Calculated properties

ZnY4Se7 in Cm, no. 8 was studied in PBEsol (remark: doubtful), where its ⟨ε∞⟩ equals 9.567 and its static refractive index n(0) averaged over directions equals 3.093.

Within PBEsol, Ag2HgSiS4 in I-42m, no. 121 (remark: doubtful) is found to have a ⟨ε∞⟩ of 8.451, a Tr(κL)/3 at room temperature of 0.615 W/m-K, a κ_lat ⊥ c at room temperature of 0.640 W/m-K, an isotopically pure lattice thermal conductivity κ_pure at room temperature, averaged over x, y and z of 0.617 W/m-K and a static refractive index n(0) averaged over directions of 2.907.

ordered Cs0.25Rb0.75O in C2, no. 5 was studied in PBEsol, where its ⟨ε∞⟩ equals 2.991 and its static refractive index n(0) averaged over directions equals 1.730.

Ca2MgCdO4 in Cmmm, no. 65 was studied in LDA, where its ⟨ε∞⟩ equals 4.418 and its static refractive index n(0) averaged over directions equals 2.102.

InBi3Sb4O12 in P1, no. 1 was studied in r2SCAN+D4, where its ⟨ε∞⟩ equals 4.896 and its static refractive index n(0) averaged over directions equals 2.213.

Within r2SCAN+D4, bixbyite indium oxide (+2.4% biaxial strain in the (001) plane) is found to have a ⟨ε∞⟩ of 4.425 and a static refractive index n(0) averaged over directions of 2.103. Experiment gives unstrained In2O3 (Ia-3) an electronic permittivity of 4.08 (single crystal) and a refractive index of 1.95 (at 1250 nm).

Within r2SCAN+D3(BJ)-ATM, TaAsO5 in P4/n, no. 85 is found to have a ⟨ε∞⟩ of 4.041, a static refractive index n(0) averaged over directions of 2.010 and a birefringence (ne − no) of 0.036.

Mg2HgZnTe2Se2 in Pmm2 was studied in PBEsol (remark: doubtful), where its ⟨ε∞⟩ equals 7.955 and its static refractive index n(0) averaged over directions equals 2.821.

Within PBEsol, BeZn4Se3Te2 in Imm2, no. 44 (remark: doubtful) is found to have a ⟨ε∞⟩ of 7.869, a Tr(κL)/3 at room temperature of 10.71 W/m-K, an isotopically pure lattice thermal conductivity κ_pure at room temperature, averaged over x, y and z of 11.16 W/m-K and a static refractive index n(0) averaged over directions of 2.805.

LiHg2BSe4 in I-4, no. 82 (+3% biaxial strain in the (001) plane) was studied in r2SCAN (remark: doubtful), where its ⟨ε∞⟩ equals 8.956 and its static refractive index n(0) averaged over directions equals 2.993.

CsYZnSe3 in Cmcm, no. 63 was studied in r2SCAN, where its ⟨ε∞⟩ equals 4.916 and its static refractive index n(0) averaged over directions equals 2.217.

RbNaAg4Au2S4 in C2/m, no. 12 was studied in PBEsol, where its ⟨ε∞⟩ equals 6.294 and its static refractive index n(0) averaged over directions equals 2.509.

Within r2SCAN, BaCdF4 in Cmc21 is found to have a ⟨ε∞⟩ of 2.374 and a static refractive index n(0) averaged over directions of 1.541.

CaZnTa2N2O4 in I-42m, no. 121 was studied in r2SCAN+D3(BJ), where its ⟨ε∞⟩ equals 7.825 and its static refractive index n(0) averaged over directions equals 2.797.

Li2CdSiSe2STe in Cm was studied in PBEsol, where its ⟨ε∞⟩ equals 6.195 and its static refractive index n(0) averaged over directions equals 2.489.

Zn3CdO2SeS in P1, no. 1 was studied in r2SCAN+D3(BJ)-ATM (remark: doubtful), where its ⟨ε∞⟩ equals 5.861 and its static refractive index n(0) averaged over directions equals 2.421.

Within PBEsol, ordered Cd0.8Zn0.2Se in I-4m2, no. 119 (remark: doubtful) is found to have a ⟨ε∞⟩ of 8.069, a Tr(κL)/3 at room temperature of 5.101 W/m-K, a κ_lat ⊥ c at room temperature of 5.505 W/m-K, an isotopically pure lattice thermal conductivity κ_pure at room temperature, averaged over x, y and z of 5.190 W/m-K and a static refractive index n(0) averaged over directions of 2.841.

Within PBEsol, MgCd3Se4 in R3m (remark: doubtful) is found to have a ⟨ε∞⟩ of 6.963 and a static refractive index n(0) averaged over directions of 2.639.

wurtzite magnesium telluride in P6_3mc, no. 186 (-3% uniaxial strain along [11-20]) was studied in HLE16, where its ⟨ε∞⟩ equals 4.322 and its static refractive index n(0) averaged over directions equals 2.079.

CdTlGaSe2Te2 in C2 was studied in r2SCAN (remark: doubtful), where its ⟨ε∞⟩ equals 8.959 and its static refractive index n(0) averaged over directions equals 2.993.

Cd2Zn3S2Se3 in Imm2, no. 44 (+1.5% biaxial strain in the (001) plane, other dimensions held) was studied in PBEsol (remark: doubtful), where its ⟨ε∞⟩ equals 7.246 and its static refractive index n(0) averaged over directions equals 2.692.

Mg2CdZnSe3S in Cm, no. 8 was studied in r2SCAN, where its ⟨ε∞⟩ equals 5.027 and its static refractive index n(0) averaged over directions equals 2.242.

Within r2SCAN+D4, Ba3ZnO4 in Cmmm, no. 65 is found to have a ⟨ε∞⟩ of 4.268 and a static refractive index n(0) averaged over directions of 2.066.

Within PBEsol, NaNbO3 (sodium niobate) in R3m, no. 160 is found to have a ⟨ε∞⟩ of 5.324, a static refractive index n(0) averaged over directions of 2.307 and a birefringence (ne − no) of -0.091.

K4IClBr2 in I-4 was studied in HLE16, where its ⟨ε∞⟩ equals 1.800, its static refractive index n(0) averaged over directions equals 1.342 and its birefringence (ne − no) equals -0.003.

Within LDA, BaCaPdO4 in P2/m, no. 10 (remark: doubtful) is found to have a ⟨ε∞⟩ of 4.984 and a static refractive index n(0) averaged over directions of 2.232.

KNa2H2F in Amm2, no. 38 was studied in r2SCAN+D4, where its ⟨ε∞⟩ equals 2.459 and its static refractive index n(0) averaged over directions equals 1.568.

Within r2SCAN, Cs4BeBi2 in R-3m (remark: doubtful) is found to have a ⟨ε∞⟩ of 4.895 and a static refractive index n(0) averaged over directions of 2.212.

Within r2SCAN, NaAg2BiBr6 in R3 is found to have a ⟨ε∞⟩ of 4.334, a static refractive index n(0) averaged over directions of 2.082 and a birefringence (ne − no) of -0.025.

BiAsS3 in Pmn2_1, no. 31 was studied in r2SCAN+D3(BJ)-ATM (remark: doubtful), where its ⟨ε∞⟩ equals 11.08 and its static refractive index n(0) averaged over directions equals 3.329.

Within PBEsol, BaSrBiTaO6 in Cm is found to have a ⟨ε∞⟩ of 5.587 and a static refractive index n(0) averaged over directions of 2.364.

Within PBEsol, Zn3CdSSeTe2 in Cm, no. 8 (remark: doubtful) is found to have a ⟨ε∞⟩ of 8.242 and a static refractive index n(0) averaged over directions of 2.871.